cubic Gd₃CSb (space group Pm-3m), [110]–[001] shear strain: +2.25% / DFT-PBE / net magnetic moment: 4.29 μB/atom
Lu3V2Si3 (space group Cmcm) / DFT-PBE / formation energy: -0.59 eV/atom
orthorhombic Co₃RuSi₈ (space group Cmmm), at a pressure of 4 GPa / DFT-PBE / density of states within about 0.4 eV of the Fermi level: 0.399 states/eV per atom
MnTa2O6 (space group P42/mnm), on the lattice of MgTa2O6 / DFT-PBEsol (remark: doubtful) / hole mass (harmonic mean over directions): 1.486 m_e